DFT results

crystal; symmetry; theory; cell volume per atom [A^3/atom]
Al4CoFe3Mn4; I4mm; MACE-MPA-0 (machine-learned potential); 11.9